First-principles data

compound & symmetry & functional & energy separation between the VBM and the opposite-spin valence band edge [eV] \\
\hline
InCu2BS4 & I-4, no. 82 & a calculation of effective masses (r2SCAN on HSE06's structure, without spin-orbit coupling) & 0.00 \\
Zr2HfN4 & Pnma, no. 62 & a calculation of effective masses (r2SCAN on HSE06's structure, without spin-orbit coupling) & 0.00 \\